DFT results

Calculations on the reaction Ru(tmm)(CO)3 → Ru(tmm)(CO)2* + CO (Ru(tmm)(CO)3 = tricarbonyl(trimethylenemethane)ruthenium) at a full inhibitor layer of octylphosphonic acid (bound by OctPO3H2 + OH* → PC8H18O3* + H2O; 0.7 per nm²) on methylated amorphous SiO2 (a model of SiOCH), with 2.8 Si-CH3 and 1.4 OH per nm² (1.45 nm² cell) with r2SCAN+rVV10 (remark: not checked against measurements; one patch of a glass that a learned potential made; the slab may have a lower form) yield an overall reaction energy, separated reactants to separated products of 1.28 eV.